Within LDA, a 2D sheet of SbGaSe2S (bilayer, parallel stacking, Se over S) is found to have a calculated E_g (direct) of 1.073 eV. Within PBE+D3(BJ), a 2D sheet of PtSe2 (parallel-stacked bilayer with Se directly above non-interfacial Se) is found to have a calculated E_g (direct) of 0.788 eV. Within PBE+D2, a sheet of BN (two layers, turned 180°, N over B) is found to have a calculated E_g (direct) of 4.710 eV. Within PBE, a 2D sheet of GeSe (bilayer, parallel stacking, Ge over Se) is found to have a calculated E_g (direct) of 1.907 eV. Within HSE06@PBE, a 2D sheet of BiSbTe3 (parallel-stacked bilayer, Te on top of Te) is found to have a calculated E_g (direct) of 1.135 eV. Within HSE06@PBE, a 2D sheet of WSe2 (double layer, 180° relative rotation, Se facing a hollow of the other layer) (remark: doubtful: the step to a band edge, which was taken from another method's bands, may not hold here) is found to have a calculated E_g (direct) of 2.253 eV. A 2D sheet of PtSSe (bilayer, parallel stacking, Se over Pt) was studied in PBE, where its calculated E_g (direct) equals 1.131 eV. A 2D sheet of MoTe2 (parallel-stacked bilayer, Te on top of Te) was studied in MS2, where its calculated E_g (direct) equals 1.121 eV.